DFT results

Al4Sb3As (P-43m), Ru on Al's site, an ordered alloy
functional: DD-RSH-CAM
nearest-neighbour distance d_NN of Ru (neighbour: As), charge -2: 2.49 Å
off-center displacement of Ru (charge state -2): 0.07 Å

amorphous indium-gallium oxide (1:5 In:Ga), Ga atom (bonded to 5 O; 2.43 Å from the defect) at interstitial H (charge -1; as a hydroxyl; nearest metals Ga at 2.4 Å, In at 2.6 Å, Ga at 2.6 Å, Ga at 2.9 Å and In at 3.2 Å)
functional: r²SCAN
remark: such values missed their lab check; a learned potential made the glass; metals trap two of the electrons, and in HSE06 such forms are almost never as stable as charge +1; includes a lasting rearrangement of the glass
⁷¹Ga NMR quadrupolar coupling parameter C_Q: 11.8 MHz
electric field gradient asymmetry parameter: 0.77

rutile O2Sn, zinc incorporated on the tin sublattice (Zn_Sn), charge +2, spin 2, about C2v symmetry, nucleus: Zn with 4 O at 1.93 to 2.08 Å, part of the defect, 2.33 Å from the atom with the most spin
functional: HSE06
remark: a lower, rearranged state exists; the isotropic part lacks core polarization
isotropic part of the zinc-67 hyperfine coupling: -9.08 MHz
axial hyperfine parameter b(⁶⁷Zn) (where A∥ = a + 2b): 0.75 MHz

alpha-quartz O2Si (P3_221), sulfur–vacancy complex (S_O–V_O), charge +1, spin 1/2, about C1 symmetry, nucleus: O with 2 Si at 1.61 Å, 4.64 Å from the atom with the most spin
functional: PBEsol on HSE06 geometries
remark: this charge is never the stable one
isotropic hyperfine interaction with the oxygen-17 nucleus: -15.3 MHz
anisotropic ¹⁷O hyperfine coupling constant b (A∥ = a + 2b): -1.46 MHz
quadrupolar coupling constant χ of oxygen-17: -5.10 MHz
Voronoi atomic spin population ρ: 0.012 electrons

reaction 5 MoH2Cp2(g) + 6 SiH2I2(g) → Mo5Si3(s) + 10 CpH(g) + 3 SiI4(g) + 6 H2(g)
functional: ωB97M-V with measured sublimation enthalpies and rev-vdW-DF2's formation energy of the solid
remark: this method missed its lab check
ΔH(298 K) of reaction: -5.26 eV

Zr-O hydrolysis step in acidic wet etching of ZrO2 (modeled by the Zr(OH)3-OZr(OH)3 cluster) with aqueous H3O⁺, 1 M etchant, +3 explicit H2O, hydrolytic cleavage
functional: ωB97M-V/SMD//B3LYP-D4
remark: this method missed its lab check; includes the metal's uptake of water; the metal may hold too few waters; forms with a further bridge, which can be much lower, were left out
electronic energy of the pre-reaction complex with respect to the separated reactants: -184.0 kJ mol⁻¹
TS electronic energy relative to free reactants (Zr-O bond breaking): -131.2 kJ mol⁻¹

amorphous indium-zinc oxide (2:1 In:Zn), Zn atom (bonded to 4 O; to 5 O without the defect; 2.35 Å from the defect) at an O vacancy holding two H (charge 0; as two H on metals; the missing O was bonded to 1 In and 2 Zn; nearest metals Zn at 2.0 Å, In at 2.1 Å, Zn at 2.3 Å, In at 3.4 Å and In at 3.4 Å)
functional: HSE06 on r2SCAN geometries
remark: such values missed their lab check; a learned potential made the glass
C_Q (e²qQ/h) of ⁶⁷Zn: 36.4 MHz

W(CO)4·py(g) → W(CO)4(g) + py(g), py: pyridine
functional: B2GP-PLYP-D3(BJ)//ωB97X-D3(BJ)
remark: not checked against measurements
D_0: 1.95 eV

zinc-blende SiGe (F-43m), Y on Si's site, an ordered alloy, charge 0, spin 1/2, about Cs symmetry, nucleus: Si with 4 Ge at 2.37 to 2.42 Å, 2.37 Å from the atom with the most spin, mean of 2 alike
functional: PBEsol on HSE06 geometries
remark: sensitive to the k-mesh; the isotropic part lacks core polarization
²⁹Si isotropic hyperfine coupling constant: -24.3 MHz
anisotropic ²⁹Si hyperfine constant b (A∥ = a + 2b): -1.66 MHz

hexagonal CSi (P6_3mc), As_Si at the Si core of the basal-plane 90° Shockley partial dislocation, 4H polytype, Burgers vector 1/3⟨1-100⟩, line along ⟨11-20⟩, glide plane (0001), core structure: glide set, with the single-period reconstruction, one defect per 12.3 Å of line
functional: dielectric-dependent r2SCAN hybrid on r2SCAN geometries
remark: the same calculation in r2SCAN missed its lab check in Si
defect–dislocation binding energy for q = +1, positive for attraction: 0.89 eV

reaction Ta(CH3)3Cl2* → Ta(CH3)2Cl2* + CH3* on Si-terminated TaSi2(10-12) precovered with 6.5 CH3 per nm², slab area 1.53 × 10⁻¹⁴ cm² per cell
functional: harmonic transition-state theory on r2SCAN+rVV10//rev-vdW-DF2
remark: the same calculation in rev-vdW-DF2 missed its lab check on clean surfaces' barriers; the surface itself rearranges; the layer rearranges into a higher form than its reference, and a lower one may exist; may be too fast, as any rise to the separated fragments isn't counted
lg(k_fwd/s⁻¹) at 200 °C: -6.4
lg(k_fwd/s⁻¹) at 300 °C: -3.9
lg(k_fwd/s⁻¹) at 400 °C: -2.1
log10 of the reactive sticking probability at 300 °C, assuming no blocking by the layer: -16.4

gas-phase abstraction Pt(CH3)2(cod) + NH2 → Pt(cyclo[CH2CH2CHCHCH2CHCHCH])(CH3)2 + NH3, cod: 1,5-cyclooctadiene
functional: transition-state theory with Eckart tunneling on ωB97M-V//ωB97X-D3(BJ)
remark: not checked against measurements
log10 of the bimolecular rate constant in cm³/(molecule·s) at 100 °C (high-pressure limit): -15.2
log10 of the bimolecular rate constant in cm³/(molecule·s) at 200 °C (high-pressure limit): -14.8
log10 of the bimolecular rate constant in cm³/(molecule·s) at 300 °C (high-pressure limit): -14.5
log10 of the bimolecular rate constant in cm³/(molecule·s) at 400 °C (high-pressure limit): -14.2

wurtzite GaN, fluorine–manganese complex (F_N–Mn_Ga), charge -1, spin 5/2, about C1 symmetry, nucleus: Mn with 3 N at 2.04 to 2.09 Å and 1 F at 2.09 Å, part of the defect and with the most spin
functional: PBEsol on HSE06 geometries
Voronoi atomic spin population ρ: 4.327 electrons

bare Cu(100), ordered monolayer of the sulfonic acid C10H5F17O3S (R-SO3H → RSO3* + ½ H2, R = 1H,1H,2H,2H-perfluorodecyl), 2.63 molecules per nm², 1 per cell
functional: r2SCAN+rVV10 on rev-vdW-DF2 geometries
remark: this kind of calculation missed its lab check; such changes were mostly too negative
ΔΦ: 0.05 eV

β-Si3N4(0001) functionalized with NH2 at 6.0/nm² and NH at 6.0/nm², band of the symmetric N-H stretch of NH2 bonded to Si (one mode per cell) at the reacting site after the step Ru(dmbd)(CO)3 → Ru(dmbd)(CO)2* + CO (dmbd = 2,3-dimethylbutadiene), computational cell 1.5 nm² in area
functional: r2SCAN+rVV10
remark: not checked against measurements; the product may have lower forms
out-of-plane IR intensity per cell: 0.6 km/mol

fluorinated In2O3(111) surface of the bixbyite phase at a F coverage of 3.4 nm⁻², ligand transfer F* + Zn(CH3)2 → CH3* + ZnF(CH3), which hands CH3 to a top In atom (originally bonded to 3 O and 3 F), periodic surface cell, 1.78 nm² in area
functional: ωB97M-V//r2SCAN+rVV10
remark: not checked against measurements
reaction energy at infinite separation of both reactants and products: 0.87 eV
reaction energy from the separated reactants to the adsorbed products, before desorption: -0.63 eV
energy of the desorbed gaseous product relative to its adsorbed state: 1.50 eV